Relaxed structures from a DFT study of Si on C's site near the interface of SiO2 on 4H-SiC(11-20)

They can include metastable forms and reference structures, such as a clean host or a free molecule. Learned potentials proposed many of the starting structures, and made any amorphous part.

A periodic cell (C159H8O114Si213, charge +2), relaxed in HSE06:
494
Lattice="10.6618 10.0772 0 -10.6618 10.0772 0 0.455 0.5969 26.1351" pbc="T T T"
C -2.56 12.192 0.546
C 8.102 12.19 0.547
C -4.25 9.524 0.64
C 6.417 9.518 0.635
Si -7.857 10.231 0.634
Si 2.801 10.229 0.633
C -7.83 12.155 0.596
C 2.835 12.152 0.582
C -6.113 7.078 0.67
C 4.556 7.078 0.694
Si -4.321 7.622 0.678
Si 6.346 7.62 0.687
Si -2.548 10.289 0.74
Si 8.116 10.288 0.738
Si 4.57 15.269 0.738
Si 1.028 2.635 0.783
C 0.935 4.53 0.798
C -4.329 4.594 0.838
Si 4.575 5.193 0.751
Si -0.74 5.35 0.805
C -0.609 7.217 0.762
C -9.577 9.517 0.771
C 1.079 9.51 0.759
Si 1.029 12.71 0.768
Si -4.332 12.806 0.788
Si 6.329 12.802 0.786
C 0.935 14.606 0.787
C -4.325 14.674 0.844
Si -0.737 15.431 0.801
C -0.609 17.302 0.758
Si 1.178 7.667 0.904
Si 1.177 17.749 0.907
Si -1.642 2.726 2.148
Si -1.639 12.804 2.145
Si 0.127 0.17 2.236
C -3.391 7.106 2.234
C 7.275 7.105 2.242
Si -1.615 7.768 2.246
C -6.987 9.614 2.207
C 3.672 9.614 2.21
C -1.645 9.655 2.246
C 9.016 9.656 2.247
Si -5.214 10.223 2.179
Si 0.127 10.245 2.23
Si 5.447 10.222 2.175
Si -6.963 12.742 2.195
Si 3.698 12.74 2.188
Si -1.613 17.847 2.248
C 0.119 2.053 2.272
C 3.685 4.548 2.262
C -1.637 4.616 2.284
Si -3.413 5.222 2.321
Si 1.913 5.159 2.301
Si -6.943 7.711 2.257
Si 3.72 7.712 2.271
C -5.201 12.11 2.272
C 0.123 12.129 2.263
C 5.46 12.109 2.271
C 3.683 14.624 2.253
C -1.632 14.695 2.282
Si 1.911 15.234 2.295
Si -3.408 15.3 2.326
C 1.986 7.029 2.388
C 1.985 17.104 2.386
C -4.305 9.612 3.737
C 6.355 9.611 3.738
C -7.871 12.132 3.747
C 2.792 12.131 3.744
C -2.528 12.162 3.727
C 8.13 12.16 3.73
Si 1.011 2.676 3.797
C -4.316 4.566 3.823
C 1.015 4.557 3.829
Si -0.752 5.208 3.813
Si 4.579 5.196 3.793
C -6.05 7.094 3.781
C -0.745 7.109 3.793
C 4.614 7.095 3.795
Si -4.284 7.728 3.769
Si 1.035 7.715 3.83
Si 6.38 7.728 3.777
C -9.635 9.604 3.774
C 1.027 9.604 3.772
Si -7.864 10.24 3.752
Si 2.798 10.24 3.755
Si -2.536 10.269 3.766
Si 8.124 10.268 3.768
Si -4.31 12.756 3.788
Si 1.012 12.752 3.793
Si 6.348 12.754 3.788
C -4.313 14.645 3.827
C 1.015 14.633 3.824
Si -0.75 15.287 3.813
Si 4.576 15.271 3.786
C -0.746 17.188 3.795
Si 1.035 17.792 3.829
Si 0.128 0.162 5.308
C 0.123 2.052 5.326
Si -1.649 2.686 5.292
C -1.647 4.573 5.336
C 3.686 4.568 5.327
Si -3.422 5.201 5.336
Si 1.914 5.198 5.338
C -3.409 7.097 5.313
C 7.253 7.099 5.324
Si -6.965 7.717 5.305
Si -1.64 7.728 5.313
Si 3.699 7.719 5.319
C -6.975 9.607 5.295
C -1.649 9.619 5.304
C 3.686 9.607 5.304
C 9.01 9.619 5.309
Si -5.201 10.239 5.284
Si 0.131 10.24 5.307
Si 5.46 10.238 5.289
C -5.201 12.131 5.319
C 0.126 12.129 5.326
C 5.459 12.129 5.321
Si -6.978 12.755 5.29
Si -1.645 12.766 5.289
Si 3.682 12.753 5.291
C 3.684 14.643 5.321
C -1.644 14.652 5.337
Si -3.418 15.281 5.34
Si 1.912 15.274 5.337
Si -1.64 17.806 5.321
C 1.923 7.093 5.355
C 1.921 17.169 5.353
C -6.08 7.091 6.84
C -0.748 7.097 6.85
Si -4.308 7.72 6.833
Si 6.356 7.721 6.849
C -9.646 9.608 6.85
C -4.313 9.609 6.83
C 6.346 9.608 6.84
Si -7.869 10.237 6.828
Si -2.539 10.245 6.832
Si 2.795 10.237 6.84
Si 8.121 10.242 6.84
C -7.871 12.132 6.831
C -2.538 12.138 6.835
C 2.792 12.13 6.836
C 8.119 12.135 6.84
Si -4.314 12.758 6.848
Si 4.575 15.274 6.849
Si 1.014 2.678 6.85
C -4.313 4.566 6.867
C 1.019 4.566 6.871
Si -0.755 5.202 6.854
Si 4.58 5.2 6.853
C 4.583 7.094 6.861
Si 1.026 7.721 6.862
C 1.018 9.608 6.854
Si 1.016 12.757 6.855
Si 6.343 12.755 6.852
C -4.31 14.647 6.871
C 1.02 14.644 6.871
Si -0.752 15.282 6.858
C -0.752 17.177 6.859
Si 1.024 17.797 6.864
C 0.118 2.053 8.391
Si -1.657 2.677 8.377
C -1.648 4.565 8.386
C 3.688 4.567 8.392
Si -3.423 5.198 8.385
Si 1.915 5.199 8.387
C -3.417 7.093 8.371
C 1.917 7.093 8.399
C 7.243 7.097 8.393
Si -6.976 7.714 8.361
Si -1.647 7.723 8.364
Si 3.691 7.717 8.389
C -6.982 9.603 8.368
C -1.651 9.612 8.374
C 3.679 9.603 8.392
C 9.006 9.61 8.384
Si -5.208 10.238 8.362
Si 0.124 10.245 8.381
Si 5.454 10.236 8.377
C -5.207 12.133 8.388
C 0.124 12.136 8.4
C 5.453 12.128 8.394
Si -6.982 12.754 8.361
Si -1.65 12.763 8.372
Si 3.677 12.751 8.37
C 3.685 14.638 8.387
C -1.641 14.65 8.391
Si -3.415 15.28 8.391
Si 1.914 15.276 8.394
C 1.914 17.17 8.395
Si -1.643 17.799 8.386
Si 0.122 20.314 8.379
Si 1.009 2.67 9.914
C -4.309 4.559 9.927
C 1.022 4.562 9.928
Si -0.754 5.197 9.899
Si 4.589 5.197 9.914
C -6.083 7.082 9.885
C -0.751 7.093 9.901
C 4.577 7.089 9.938
Si -4.319 7.717 9.886
Si 1.017 7.725 9.904
Si 6.357 7.719 9.921
C -9.652 9.608 9.921
C -4.322 9.608 9.902
C 1.006 9.613 9.936
C 6.334 9.606 9.926
Si -7.874 10.227 9.899
Si -2.55 10.247 9.893
Si 2.784 10.232 9.923
Si 8.113 10.235 9.914
C -7.878 12.124 9.892
C -2.545 12.14 9.912
C 2.785 12.122 9.908
C 8.109 12.128 9.925
Si 6.334 12.75 9.929
Si -4.317 12.758 9.919
Si 1.013 12.765 9.933
C -4.302 14.646 9.933
C 1.03 14.65 9.938
Si -0.744 15.282 9.912
Si 4.577 15.266 9.913
C -0.746 17.176 9.922
Si 1.028 17.795 9.92
C -1.637 4.557 11.437
Si -3.421 5.192 11.444
Si 1.936 5.194 11.425
C -3.418 7.088 11.413
Si -6.961 7.697 11.409
Si -1.675 7.734 11.389
C -6.98 9.585 11.436
C -1.668 9.62 11.432
Si -5.219 10.238 11.432
Si -6.985 12.736 11.407
Si 3.663 12.741 11.435
Si -1.66 12.773 11.44
C -1.624 14.656 11.448
C 0.096 2.048 11.463
Si -1.672 2.669 11.452
C 3.698 4.552 11.457
C 1.903 7.087 11.457
C 7.267 7.095 11.457
Si 3.687 7.702 11.47
C 3.665 9.584 11.487
C 8.996 9.614 11.456
Si 5.436 10.238 11.457
Si 0.1 10.276 11.452
C -5.214 12.133 11.468
C 5.441 12.128 11.484
C 0.107 12.164 11.493
C 3.695 14.625 11.457
Si -3.396 15.277 11.451
Si 1.931 15.285 11.465
C 1.928 17.177 11.452
Si -1.617 17.804 11.456
Si 0.113 20.306 11.451
Si -0.744 5.225 12.919
C -6.019 7.025 12.886
C -0.817 7.101 12.929
Si -4.295 7.728 12.927
Si 0.897 7.772 12.874
C -7.915 12.075 12.884
C 2.723 12.09 12.923
Si 1.015 2.631 12.97
C 1.06 4.544 12.987
C -4.28 4.556 13.014
Si 4.637 5.131 12.972
C 4.625 7.019 12.983
Si 6.389 7.73 12.973
C -4.348 9.613 12.963
C 0.958 9.638 13.019
C 6.303 9.616 12.994
Si -7.89 10.191 12.96
Si -2.579 10.236 12.957
Si 2.741 10.209 13.007
Si 8.09 10.22 12.993
C -2.569 12.127 12.974
C 8.088 12.125 13.025
Si -4.315 12.747 13.011
Si 6.319 12.745 13.037
Si 1.011 12.817 13.033
C -4.265 14.635 13.011
C 1.088 14.706 13.039
Si 4.595 15.227 12.992
Si -0.706 15.311 12.958
C -0.704 17.191 12.994
Si 1.077 17.814 13.001
C 0.997 19.695 12.999
Si 2.132 4.949 14.399
Si -6.803 7.67 14.387
Si -7.035 12.528 14.404
Si 3.548 12.687 14.434
Si -1.696 12.837 14.424
C 0.1 2.063 14.535
Si -1.648 2.744 14.451
C -1.599 4.643 14.467
Si -3.391 5.308 14.479
C -3.422 7.163 14.491
C 7.279 7.162 14.515
Si -1.698 7.75 14.457
C -6.937 9.515 14.471
C -1.672 9.584 14.457
C 9.005 9.565 14.472
Si 10.717 10.221 14.511
Si 0.004 10.313 14.512
C -5.244 12.063 14.543
C 0.044 12.185 14.545
C -1.622 14.706 14.469
Si -3.36 15.378 14.491
C 2.076 17.291 14.524
Si -1.616 17.779 14.519
C 3.812 4.356 14.565
Si 3.956 7.592 14.579
C 3.659 9.465 14.562
Si -5.194 10.18 14.551
Si 5.449 10.195 14.571
C 5.326 12.095 14.566
C 3.732 14.579 14.575
Si 1.996 15.41 14.59
Si 1.702 7.196 14.92
H -2.201 9.936 15.351
H 8.518 9.935 15.382
O 1.106 5.629 15.592
H -7.721 12.057 15.619
H 2.853 12.228 15.647
O -5.906 7.257 15.726
O 0.502 2.676 15.818
O -4.213 4.991 15.848
Si -0.658 5.452 15.83
O -0.961 7.04 15.804
O -7.586 9.475 15.778
O -4.453 9.453 15.82
O 6.22 9.475 15.83
O 5.486 12.757 15.846
O -4.216 15.04 15.841
O 0.971 15.157 15.821
O -0.943 17.01 15.842
O 4.859 7.254 15.89
O 3.143 9.74 15.897
O -2.194 12.421 15.947
O 0.335 12.595 15.918
O -5.137 12.681 15.853
Si -0.634 15.401 15.91
O 0.589 19.575 15.865
Si -4.379 7.814 15.985
Si 6.398 7.843 16.022
O 0.544 9.909 16.016
O 8.623 12.512 16.032
Si -5.61 14.253 16.008
Si 4.993 14.349 15.979
Si 1.795 18.49 15.959
Si 1.776 8.95 16.329
Si -0.752 2.928 16.909
Si -0.961 12.899 16.92
O -0.741 4.565 17.162
O -1.062 14.514 17.206
O 1.66 17.705 17.346
O 4.357 4.528 17.397
O -3.723 7.502 17.437
O 7.074 7.529 17.449
O 4.353 14.691 17.4
O 1.629 8.052 17.628
O -0.687 2.232 18.317
O -0.913 12.139 18.311
Si -3.515 8.141 18.938
Si 1.731 17.9 18.949
Si 7.232 8.152 18.955
O -2.06 8.876 18.997
O 8.631 8.965 18.999
Si -6.155 14.399 18.995
Si 4.524 14.404 18.977
O -4.818 9.079 19.149
O -7.36 8.085 19.202
O 5.868 9.001 19.154
Si 1.686 8.022 19.25
O -6.57 12.901 19.332
O 3.89 12.982 19.297
O 6.09 14.405 19.329
O 0.644 19.035 19.342
O -4.626 14.606 19.434
O 3.268 8.165 19.494
O 0.594 9.139 19.626
O 3.555 5.355 19.748
O -6.957 10.463 19.676
O 3.9 10.54 19.681
O 1.391 16.584 19.832
Si -1.227 2.223 19.853
Si -6.263 9.047 19.876
Si -1.381 12.275 19.857
O 7.874 12.646 19.942
O -2.917 12.718 19.941
O 3.753 15.492 19.855
O 1.32 6.635 19.99
Si 4.489 9.097 19.979
Si -0.792 19.369 20.01
Si -0.944 9.309 20.113
O -3.496 7.102 20.161
O 7.307 7.116 20.172
O 1.761 2.117 20.263
Si -7.326 11.867 20.288
Si 3.315 11.878 20.292
O 1.709 12.001 20.292
O 9.757 10.841 20.397
O -1.207 10.832 20.515
Si 6.917 13.779 20.571
Si -3.799 13.87 20.622
O -0.477 13.315 20.685
O -0.448 3.298 20.757
Si 2.44 5.788 20.828
Si 2.463 15.803 20.775
Si 1.028 3.063 21.35
O -2.932 4.882 21.292
Si 0.99 13.055 21.293
O 1.781 14.461 21.331
O -2.882 14.969 21.344
O -6.073 8.639 21.422
O -0.905 18.607 21.414
O 1.748 4.499 21.479
O -1.053 8.47 21.462
O 4.732 8.726 21.524
Si -3.515 6.349 21.596
Si -3.406 16.462 21.612
O 5.92 13.207 21.675
O -4.797 13.315 21.736
O -6.925 11.92 21.842
O 3.721 11.957 21.846
O 3.122 6.657 22.007
O 2.997 16.691 22.021
O -5.034 6.341 22.161
O 5.735 6.398 22.173
Si -6.272 7.361 22.395
Si 4.497 7.403 22.431
Si -5.631 12.336 22.692
Si 5.046 12.315 22.679
O -2.46 17.104 22.741
O 1.036 2.344 22.802
O -2.595 6.979 22.764
O 0.985 12.412 22.782
Si -1.636 18.484 22.841
Si -1.747 8.343 22.901
O -4.768 11.04 23.039
O 5.884 11.006 23.05
O -2.748 9.548 23.232
O 7.985 9.589 23.167
O -6.271 7.882 23.918
O 4.45 7.868 23.964
O -0.568 8.263 24.009
Si 7.189 10.745 23.966
Si -3.49 10.761 23.984
O -2.573 12.1 23.969
O 8.077 12.102 23.967
O -6.094 13.063 24.041
O 4.608 13.083 24.018
O -0.493 18.399 23.982
O -0.619 3.766 24.08
O -0.619 13.858 24.084
Si 0.865 3.146 24.195
Si 0.859 13.218 24.174
O 2.238 14.084 24.345
O 2.227 4.032 24.381
O -3.066 4.553 24.468
O -3.066 14.636 24.47
Si -2.014 3.3 24.781
Si -2.012 13.383 24.781
Si 3.648 3.687 25.148
Si 3.658 13.755 25.123
Si -6.707 8.344 25.392
Si 3.972 8.342 25.418
Si -0.367 8.973 25.438
O -4.196 10.511 25.443
O 6.483 10.472 25.424
Si -0.35 19.068 25.435
Si -2.892 5.786 25.534
O -3.212 7.407 25.493
O 7.445 7.409 25.494
O -6.793 9.981 25.498
O 3.877 9.978 25.505
Si -2.892 15.867 25.538
O 4.312 5.112 25.571
O 0.964 9.942 25.554
O -1.515 10.109 25.562
O 9.149 10.112 25.556
O 0.772 12.525 25.639
O 4.306 15.186 25.56
O 0.972 20.041 25.568
O 0.769 2.451 25.655
O -1.284 5.642 25.709
O 2.482 7.738 25.727
O -1.285 15.727 25.708
O 2.469 17.82 25.723
H -4.652 12.978 25.757
H 6.012 12.961 25.758
H 1.914 5.529 26.063
H 1.916 15.605 26.053

A periodic cell (C159H8O114Si213, charge +1, net moment 1 μB), relaxed in HSE06:
494
Lattice="10.6618 10.0772 0 -10.6618 10.0772 0 0.455 0.5969 26.1351" pbc="T T T"
C -2.554 12.19 0.543
C 8.101 12.187 0.546
C -4.242 9.517 0.615
C 6.41 9.515 0.631
Si -7.863 10.226 0.629
Si 2.804 10.222 0.628
C -7.833 12.15 0.593
C 2.837 12.148 0.592
Si 4.572 5.185 0.736
C -6.11 7.078 0.671
C 4.546 7.072 0.662
C -0.612 7.218 0.748
Si -4.317 7.619 0.674
Si 6.339 7.616 0.678
Si -2.54 10.284 0.726
Si 8.111 10.285 0.734
Si 4.573 15.27 0.746
Si 1.027 2.633 0.78
C 0.935 4.529 0.797
C -4.326 4.594 0.841
Si -0.739 5.349 0.802
C -9.585 9.511 0.759
C 1.081 9.509 0.76
Si 1.031 12.707 0.773
Si -4.328 12.799 0.781
Si 6.331 12.801 0.793
C 0.936 14.604 0.791
C -4.326 14.669 0.838
Si -0.738 15.426 0.805
C -0.612 17.295 0.76
Si 1.175 7.665 0.902
Si 1.175 17.745 0.902
Si -1.641 2.725 2.147
Si -1.638 12.802 2.147
Si 0.124 0.168 2.231
C -3.39 7.106 2.234
C 7.268 7.103 2.238
Si -1.614 7.769 2.241
C -6.989 9.614 2.203
C 3.673 9.611 2.205
C -1.646 9.655 2.241
C 9.012 9.655 2.245
Si -5.213 10.223 2.163
Si 0.128 10.244 2.23
Si 5.447 10.22 2.175
Si -6.963 12.741 2.191
Si 3.699 12.74 2.194
Si -1.617 17.845 2.248
C 0.12 2.052 2.271
C 3.684 4.548 2.255
C -1.634 4.617 2.284
Si -3.411 5.222 2.324
Si 1.912 5.158 2.301
Si -6.943 7.711 2.257
Si 3.718 7.708 2.256
C -5.2 12.11 2.268
C 0.123 12.128 2.267
C 5.461 12.108 2.277
C 3.685 14.625 2.259
C -1.634 14.693 2.285
Si 1.912 15.235 2.298
Si -3.412 15.297 2.324
C 1.983 7.028 2.388
C 1.984 17.106 2.385
C -4.306 9.614 3.73
C 6.355 9.612 3.738
C -7.869 12.134 3.747
C 2.792 12.132 3.747
C -2.528 12.162 3.729
C 8.133 12.163 3.731
Si 1.012 2.677 3.799
C -4.314 4.569 3.826
C 1.016 4.559 3.83
Si -0.751 5.211 3.815
Si 4.577 5.196 3.792
C -6.05 7.097 3.783
C -0.745 7.112 3.793
C 4.61 7.096 3.789
Si -4.283 7.73 3.77
Si 1.036 7.717 3.835
Si 6.377 7.728 3.777
C -9.636 9.607 3.771
C 1.027 9.605 3.773
Si -7.863 10.242 3.752
Si 2.799 10.24 3.753
Si -2.536 10.27 3.764
Si 8.125 10.27 3.769
Si -4.311 12.756 3.788
Si 1.012 12.753 3.797
Si 6.35 12.756 3.792
C -4.314 14.646 3.827
C 1.015 14.635 3.827
Si -0.752 15.287 3.817
Si 4.577 15.274 3.791
C -0.749 17.189 3.797
Si 1.033 17.794 3.83
Si 0.13 0.166 5.31
C 0.126 2.056 5.33
Si -1.646 2.691 5.295
C -1.645 4.578 5.34
C 3.687 4.572 5.329
Si -3.42 5.207 5.341
Si 1.913 5.201 5.345
C -3.408 7.103 5.317
C 7.249 7.102 5.327
Si -6.965 7.722 5.31
Si -1.638 7.732 5.32
Si 3.698 7.721 5.323
C -6.975 9.611 5.297
C -1.65 9.623 5.308
C 3.687 9.609 5.3
C 9.011 9.623 5.309
Si -5.2 10.243 5.285
Si 0.131 10.242 5.31
Si 5.462 10.241 5.29
C -5.2 12.135 5.322
C 0.125 12.132 5.329
C 5.46 12.133 5.323
Si -6.978 12.759 5.294
Si -1.647 12.768 5.294
Si 3.682 12.757 5.293
C 3.685 14.647 5.325
C -1.646 14.655 5.341
Si -3.422 15.283 5.345
Si 1.911 15.278 5.342
Si -1.642 17.809 5.325
C 1.922 7.096 5.366
C 1.919 17.173 5.355
C -6.08 7.099 6.845
Si -4.306 7.727 6.842
C -4.313 9.615 6.835
C 6.348 9.614 6.839
Si -7.866 10.244 6.835
Si -2.538 10.249 6.842
Si 2.795 10.241 6.836
Si 8.123 10.248 6.843
C -7.869 12.139 6.837
C -2.539 12.142 6.841
C 2.791 12.135 6.834
C 8.122 12.142 6.842
Si 1.016 2.685 6.858
C -4.312 4.574 6.871
C 1.021 4.574 6.877
Si -0.753 5.209 6.863
Si 4.577 5.205 6.863
C -0.748 7.105 6.861
C 4.579 7.099 6.87
Si 1.027 7.726 6.884
Si 6.353 7.726 6.857
C -9.644 9.614 6.852
C 1.018 9.613 6.854
Si -4.315 12.763 6.856
Si 1.014 12.761 6.859
Si 6.346 12.762 6.855
C 1.018 14.65 6.874
C -4.312 14.652 6.876
Si -0.756 15.286 6.865
Si 4.576 15.282 6.854
C -0.755 17.182 6.865
Si 1.022 17.803 6.87
C 0.122 2.063 8.399
Si -1.653 2.687 8.382
C -1.646 4.576 8.394
C 3.687 4.576 8.403
Si -3.42 5.208 8.392
Si 1.913 5.207 8.403
C -3.415 7.103 8.381
C 1.912 7.102 8.433
C 7.236 7.104 8.404
Si -6.975 7.724 8.371
Si -1.642 7.73 8.385
Si 3.687 7.723 8.408
C -6.979 9.613 8.378
C -1.651 9.619 8.387
C 3.681 9.61 8.381
C 9.01 9.618 8.385
Si -5.204 10.246 8.375
Si 0.125 10.248 8.384
Si 5.455 10.243 8.375
C -5.206 12.141 8.397
C 0.122 12.142 8.402
C 5.453 12.138 8.393
Si -6.982 12.763 8.373
Si -1.653 12.768 8.381
Si 3.677 12.761 8.366
C 3.684 14.649 8.391
C -1.646 14.656 8.397
Si -3.422 15.286 8.402
Si 1.911 15.284 8.399
C 1.912 17.179 8.402
Si -1.648 17.806 8.394
Si 0.126 20.323 8.385
Si 1.011 2.683 9.931
C -4.309 4.573 9.931
C 1.022 4.575 9.938
Si -0.753 5.209 9.914
Si 4.58 5.208 9.937
C -6.078 7.095 9.895
C -0.75 7.104 9.926
Si -4.309 7.728 9.903
Si 6.344 7.728 9.938
C -9.648 9.617 9.928
C -4.316 9.618 9.918
C 1.008 9.622 9.927
C 6.338 9.617 9.92
Si -7.867 10.24 9.915
Si 2.785 10.239 9.908
Si 8.114 10.244 9.914
Si -2.544 10.252 9.919
C -7.874 12.137 9.905
C -2.546 12.146 9.924
C 2.781 12.133 9.896
C 8.11 12.139 9.925
Si -4.32 12.767 9.934
Si 1.008 12.772 9.936
Si 6.337 12.762 9.928
C -4.309 14.655 9.943
C 1.025 14.659 9.941
Si -0.753 15.29 9.921
Si 4.58 15.281 9.917
C -0.757 17.185 9.933
Si 1.022 17.806 9.929
C 4.566 7.099 9.966
Si 1.018 7.734 9.966
C -1.64 4.57 11.446
C -3.404 7.103 11.431
Si -6.958 7.711 11.42
Si -1.646 7.74 11.437
C 3.671 9.599 11.447
Si 5.437 10.248 11.447
Si -6.987 12.758 11.43
Si 3.665 12.759 11.411
C 0.096 2.055 11.474
Si -1.669 2.682 11.455
C 3.693 4.573 11.48
Si -3.417 5.209 11.451
Si 1.923 5.212 11.455
C 1.886 7.105 11.549
C 7.234 7.11 11.484
Si 3.668 7.713 11.515
C -6.967 9.598 11.454
C -1.656 9.627 11.463
C 8.993 9.623 11.455
Si -5.201 10.253 11.459
Si 0.115 10.268 11.451
C -5.213 12.147 11.483
C 5.44 12.144 11.476
C 0.104 12.169 11.495
Si -1.664 12.779 11.453
C 3.693 14.641 11.458
C -1.636 14.666 11.457
Si -3.414 15.292 11.469
Si 1.927 15.3 11.466
C 1.928 17.189 11.457
Si -1.639 17.815 11.469
Si 0.111 20.317 11.457
Si -0.741 5.23 12.939
C -6.016 7.035 12.898
Si -4.283 7.739 12.945
C -7.922 12.09 12.897
C 2.717 12.108 12.888
Si 1.009 2.657 12.993
C 1.04 4.544 12.986
C -4.284 4.573 13.017
Si 4.603 5.178 13.023
C -0.795 7.106 12.986
Si 6.334 7.752 13.012
C -4.317 9.627 12.998
C 0.991 9.641 12.975
C 6.296 9.638 12.986
Si -7.89 10.212 12.975
Si -2.529 10.242 13.018
Si 2.765 10.216 12.953
Si 8.079 10.228 12.989
C -2.57 12.138 12.994
C 8.085 12.132 13.014
Si -4.326 12.768 13.033
Si 1.005 12.836 13.025
Si 6.329 12.767 13.022
C -4.285 14.664 13.026
C 1.08 14.723 13.037
Si 4.594 15.238 12.995
Si -0.719 15.327 12.963
C -0.712 17.205 12.998
Si 1.07 17.827 13.005
C 0.999 19.702 13.001
C 4.539 7.08 13.088
Si 0.94 7.764 13.107
Si 2.119 5.133 14.352
Si -6.808 7.685 14.393
Si -7.062 12.579 14.423
Si 3.582 12.703 14.35
Si -1.691 12.854 14.43
C 0.087 2.058 14.546
Si -1.661 2.738 14.451
C -1.615 4.629 14.476
Si -3.391 5.314 14.492
C -3.415 7.174 14.505
C 7.264 7.187 14.53
Si -1.674 7.739 14.513
C -6.937 9.526 14.48
C -1.558 9.583 14.547
C 3.65 9.607 14.514
C 8.999 9.577 14.465
Si 10.71 10.227 14.506
Si 0.146 10.318 14.489
C 5.336 12.125 14.54
C 0.049 12.197 14.546
C -1.633 14.725 14.475
Si -3.38 15.405 14.506
C 2.072 17.3 14.53
Si -1.634 17.797 14.521
C 3.774 4.39 14.575
Si -5.195 10.202 14.572
Si 5.428 10.228 14.553
C -5.267 12.087 14.558
C 3.709 14.57 14.596
Si 1.979 15.423 14.59
Si 3.8 7.708 14.732
H -2.084 9.958 15.433
H 8.509 9.952 15.371
Si 1.637 7.315 15.54
O 1.061 5.565 15.617
H -7.744 12.08 15.629
H 2.851 12.091 15.562
O -5.915 7.26 15.73
O -4.238 4.997 15.85
O -7.587 9.481 15.789
O -4.456 9.459 15.835
O 6.247 9.531 15.792
O 1.152 9.976 15.755
O 5.463 12.755 15.839
O 0.958 15.168 15.821
O -0.947 17.034 15.843
O 0.462 2.622 15.855
Si -0.662 5.402 15.853
O -0.998 6.99 15.863
O 4.849 7.358 15.936
O -2.194 12.444 15.95
O 0.339 12.592 15.934
O -5.155 12.718 15.861
O -4.241 15.072 15.851
Si -0.647 15.427 15.909
O 0.582 19.579 15.862
Si -4.385 7.818 15.983
Si 6.385 7.903 16.029
Si 2.746 10.26 15.997
O 8.58 12.481 16.019
Si -5.644 14.292 16.002
Si 4.982 14.339 15.999
Si 1.791 18.503 15.967
Si -0.802 2.879 16.918
Si -0.967 12.929 16.923
O -0.803 4.511 17.182
O 1.512 7.51 17.159
O -1.065 14.542 17.206
O 4.34 4.546 17.407
O -3.733 7.473 17.424
O 3.362 10.373 17.37
O 4.348 14.62 17.436
O 1.663 17.728 17.361
O 7.054 7.578 17.457
O -0.747 2.16 18.318
O -0.947 12.182 18.311
Si 1.702 7.761 18.766
Si -3.518 8.127 18.911
O 3.265 8.064 19.031
Si 7.13 8.194 18.97
O -2.085 8.884 18.951
Si -6.112 14.342 18.983
Si 4.523 14.271 19.003
Si 1.705 17.898 18.968
O 8.566 8.942 19.06
O -4.834 9.044 19.117
O 5.793 9.104 19.101
O 0.573 8.843 19.199
O -7.379 8.042 19.257
O 4.153 12.739 19.269
O -6.729 12.913 19.31
O -4.543 14.338 19.321
O 6.063 14.482 19.411
O 0.599 19.02 19.357
O -6.932 10.444 19.62
O 1.433 6.452 19.711
O 3.793 5.372 19.848
Si 4.339 8.988 19.812
O 1.36 16.578 19.839
Si -1.271 2.19 19.856
Si -6.262 9.027 19.866
Si -0.82 9.191 19.943
Si -1.324 12.187 19.883
O 7.841 12.665 19.939
O 3.584 15.223 19.878
O 3.572 10.346 20.028
Si -0.838 19.345 20.038
O -3.474 7.102 20.142
O -2.88 12.511 20.118
O 7.117 7.124 20.171
O 1.757 12.253 20.235
O 1.701 1.943 20.295
Si -7.366 11.813 20.273
Si 3.315 11.859 20.314
O -0.916 10.73 20.382
O 9.689 10.815 20.433
Si -3.769 13.754 20.621
Si 6.927 13.812 20.605
O -0.463 3.257 20.745
Si 2.478 5.716 20.721
O -0.518 13.277 20.741
Si 2.398 15.784 20.808
Si 1.015 2.99 21.317
O 1.8 4.391 21.322
O -2.882 4.905 21.3
O 4.64 8.454 21.307
Si 0.966 13.12 21.338
O -2.926 14.955 21.271
O -0.908 8.429 21.359
O -6.042 8.659 21.42
O -0.925 18.573 21.439
O 1.594 14.591 21.518
Si -3.47 6.373 21.584
Si -3.511 16.422 21.592
O -4.824 13.3 21.734
O -6.919 11.854 21.817
O 5.99 13.243 21.76
O 3.71 12.12 21.859
O 2.992 6.574 21.996
O 3.047 16.701 21.976
O 5.661 6.275 22.236
O -4.986 6.368 22.164
Si 4.401 7.29 22.377
Si -6.238 7.373 22.382
O -2.533 7.04 22.712
Si -5.637 12.293 22.677
Si 5.052 12.348 22.696
O -2.548 17.085 22.705
O 1.03 2.34 22.802
Si -1.642 8.382 22.795
O 0.996 12.385 22.791
Si -1.695 18.445 22.843
O -4.737 11.017 23.017
O 5.842 10.994 23.039
O -2.636 9.607 23.124
O 7.95 9.572 23.173
O -6.268 7.88 23.912
O 4.365 7.877 23.886
Si -3.44 10.746 23.942
O -0.511 8.298 23.958
Si 7.151 10.736 23.955
O -2.558 12.106 23.964
O 8.044 12.093 23.968
O -6.12 13.005 24.032
O -0.557 18.352 23.996
O -0.634 3.749 24.076
O 4.641 13.078 24.066
O -0.601 13.857 24.088
Si 0.856 3.142 24.189
Si 0.873 13.203 24.177
O 2.221 4.03 24.373
O 2.252 14.068 24.356
O -3.07 4.555 24.467
O -3.057 14.632 24.465
Si -2.031 3.289 24.775
Si -1.997 13.385 24.779
Si 3.643 3.667 25.133
Si 3.666 13.752 25.141
Si -6.702 8.341 25.388
Si 3.952 8.334 25.37
Si -0.353 8.975 25.411
O -4.164 10.462 25.395
O 6.464 10.466 25.423
Si -0.367 19.051 25.43
Si -2.89 5.783 25.535
O -3.212 7.402 25.488
O 7.448 7.404 25.489
O -6.788 9.978 25.497
O 3.864 9.97 25.491
O -1.509 10.103 25.544
Si -2.891 15.863 25.534
O 4.32 5.089 25.556
O 0.97 9.948 25.554
O 9.146 10.108 25.555
O 0.775 12.519 25.647
O 4.302 15.19 25.572
O 0.962 20.022 25.554
O 0.767 2.45 25.652
O -1.282 5.637 25.706
O 2.469 7.731 25.722
O -1.285 15.72 25.712
O 2.473 17.816 25.722
H -4.645 12.958 25.752
H 6.015 12.959 25.767
H 1.916 5.525 26.062
H 1.915 15.602 26.055
